DFT results

Crystal & Symmetry & Case & Theory & Remark & Result \\
\hline
Nb$_{8}$Pt & I4/mmm, tetragonal & - & SevenNet-l3i5 (machine-learned potential) & - & arithmetic mean of the Voigt and Reuss shear moduli 17.17 GPa; polycrystalline Young's modulus (Hill) 49.98 GPa; second-order elastic constant C$_{11}$ 235.4 GPa; second-order elastic constant C$_{12}$ 161.5 GPa; second-order elastic constant C$_{13}$ 161.3 GPa; second-order elastic constant C$_{33}$ 240.6 GPa \\
MgCu$_{4}$In & F$\bar{4}$3m, cubic & Ag dopant on a Cu site, on 1 of 16 sublattice sites & MACE-MPA-0 (machine-learned potential) & - & energy of substitution 0.3 eV \\
Ti$_{6}$CoCu$_{5}$ & C2/m, monoclinic & - & r²SCAN & doubtful & lowest optical phonon frequency at Γ (imaginary shown as negative) -26.43 1/cm \\
(001)-oriented Pd$_{4}$Ag$_{3}$ surface & I4/mmm, tetragonal & 14.0 Å thick layer & HSE06 & doubtful: it includes the strain energy of another functional's geometry & surface energy 0.9 J/m2 \\
Nb$_{6}$NiAu & Pm$\bar{3}$, cubic & - & r²SCAN & - & DOS within ~0.4 eV of E$_{F}$ 1.136 states/eV per atom \\
Ti4VGa5 & P4/mmm & (110) surface, 7.7 Å film & GGA-PBEsol & - & DOS within ~0.2 eV of E$_{F}$ 0.946 states/eV per atom \\
In6N3PAs2 & P31m & (10-10) surface, 5.8 Å film & HSE06 & - & calculated electronic band gap 1.1 eV \\
MoPt2-type WPt$_{2}$ & - & - & r²SCAN & - & cell volume per atom 15 A^3/atom \\
(11$\bar{2}$0)-oriented SrCuO$_{6}$I surface & P312, trigonal & 10.3 Å thick layer & HSE06 & - & conduction band minimum below the vacuum level 5.3 eV \\
CrIr2Rh & P4/mmm & neutral Rh vacancy, 32-atom cell & BEEF-vdW & doubtful & M$_{tot}$ per cell 10.44 μB \\
V$_{7}$Rh & I4/mmm, tetragonal & Zr dopant on a vanadium site (next to 1 Rh and 13 V), on 1 of 28 sublattice sites & GGA-PBEsol & - & energy of substitution 1.4 eV \\
Ta$_{6}$Mo$_{5}$Co & Immm, orthorhombic & - & EAM (force field) & - & B$_{0}$ 200 GPa \\